First-principles data

Q: What does r²SCAN give for a (0 1 0)-oriented surface of copper gallium oxide (CuGaO2) (Pna21, No. 33) (O-terminated, with CuGa beneath, from the bulk band edges)?
A: The electron affinity is 5.13 eV.

Q: What does HSE give for a (0 1 0)-oriented surface of cesium thulium zinc telluride (CsTmZnTe3) (Cmcm, No. 63) (terminated by half a plane of Cs, with half a plane of Cs and 2 Te beneath, from the bulk band edges) (remark: 4f levels left out)?
A: The electron affinity is 0.70 eV.

Q: What does r²SCAN give for the (10-10) surface of Nd3BeCrS7 (P63) (ending in Nd over S, S and BeS, from the bulk band edges) (remark: 4f levels left out)?
A: The electron affinity is 1.28 eV.

Q: What does r²SCAN+U give for a (2 0 -1)-oriented surface of calcium chromium vanadium oxide (Ca2CrVO7) (Cm, No. 8) (O-terminated, with 2 O beneath, from the bulk band edges)?
A: The electron affinity is 5.37 eV.

Q: What does r²SCAN+rVV10 give for a (3 1 -1)-oriented surface of vendidaite (Al2(SO4)(OH)3Cl·6H2O) (terminated by H (out of O2H3), with 2 H, half a plane of O, H, O2H2 (out of O2H3) and OH beneath, from the bulk band edges)?
A: The electron affinity is 1.57 eV.

Task: estimate the HSE result for a (0001)-oriented surface of trigonal GeSb4Te7 (Te-terminated, with Sb, Te and Ge beneath, from the bulk band edges).
Answer: electron affinity 4.14 eV

Q: What does r²SCAN+rVV10 give for the (010) surface of CsHg5Cl11 (C2/m) (ending in 2 Cl over 2 Hg, from the bulk band edges)?
A: The electron affinity is 4.51 eV.

Task: estimate the r²SCAN result for a (0 1 0)-oriented surface of rhodium oxide (Rh2O3) (Pbcn, No. 60) (O-terminated, with 2 O beneath, from the bulk band edges).
Answer: electron affinity 5.15 eV